First-principles data

Ta3NbO10 (Amm2), neutral O vacancy (site 1 of 6), 28-atom cell, from the pure elements
functional: PW91
remark: doubtful: it includes the strain energy of another functional's geometry
ΔE_f: 6.1 eV

corundum-type In2O3 (R-3c), (0001) surface, 9.7 Å film
functional: PBEsol+D3(BJ)
E_vac − E_VBM: 6.6 eV
measured: In2O3 (Ia-3): ionisation energy = 8.15 eV